Simulation summary

Task: estimate the HSE06+SOC result for negative charge carriers (e⁻) in C40 moly disilicide.
Answer: highest power factor over relaxation time (300 K) 7.8 ×10¹⁰ W/(m K² s), highest power factor over relaxation time (600 K) 19 ×10¹⁰ W/(m K² s) and highest power factor over relaxation time (900 K) 38 ×10¹⁰ W/(m K² s)

Q: What does r2SCAN meta-GGA give for CaGe$_2$Rh$_2$ (I4/mmm)?
A: The mean phonon frequency (Ca) is 160 cm-1, the mean phonon frequency (Rh) is 170 cm-1 and the mean phonon frequency (Ge) is 193 cm-1.